## Cr2Si5O12 (C222, orthorhombic)
r2SCAN+U results
E_f: -2.81 eV atom⁻¹

## Cu2BaO3 (I41/amd, tetragonal)
DFT-r2SCAN results
E_f: -1.46 eV atom⁻¹